Substitutional molybdenum on the silicon site (MoSi) in 4H-CSi (space group P6_3mc) (4H, Si(k) site, q = +2, defect concentration 1×10²⁰ cm⁻³, free-carrier scattering neglected) was studied in r²SCAN + T-matrix and Boltzmann transport (remark: this method missed its lab check on dopants that give free carriers; the defect's scattering is probably a little low), where its lattice thermal conductivity perpendicular to the c axis at room temperature equals 174 W/(m K) and its lattice thermal conductivity along the c axis at room temperature equals 151 W/(m K).

Within HSE06 (partly with r²SCAN force constants) + T-matrix and Boltzmann transport, niobium on a lattice site (NbC) in diamond (C) (q = +1, Nb relaxed off-site, no electron–phonon scattering) (remark: the same calculation in r2SCAN missed its lab check on dopants that give free carriers; rough, as it's largely extrapolated to long waves; from a small supercell, whose images affect the defect strongly) is found to have a phonon heat conductivity for 1 × 10²¹ defects per cubic centimeter at room temperature of 137 W/(m K).

Within PBEsol (partly with r²SCAN force constants) + T-matrix and Boltzmann transport, interstitial H in BN (space group F-43m) (charge -1, no free-carrier scattering) (remark: the same calculation in r2SCAN missed its lab check on dopants that give free carriers; the defect's scattering is probably a little low) is found to have a phonon thermal conductivity at room temperature and a defect density of 1 × 10¹⁷ cm⁻³ of 867 W/(m K), a lattice thermal conductivity at room temperature for a defect concentration of 1 × 10¹⁸ cm⁻³ of 851 W/(m K), a 300 K lattice thermal conductivity at a defect density of 1E19 cm-3 of 737 W/(m K), a lattice thermal conductivity (LTC) with 1 × 10^20 defects/cm^3 at room temperature of 436 W/(m K) and a phonon heat conductivity for 1 × 10²¹ defects per cubic centimeter at room temperature of 196 W/(m K).

An interstitial boron atom (B_i) in wurtzite AlN (charge state +3, free-carrier scattering neglected, defect concentration 1 × 10²⁰ cm⁻³, directionally averaged) was studied in r²SCAN + T-matrix and Boltzmann transport (remark: this method missed its lab check on dopants that give free carriers; the defect's scattering is probably a little low), where its lattice thermal conductivity κL at room temperature with the defect modeled as a massless force-constant perturbation equals 139 W/(m K).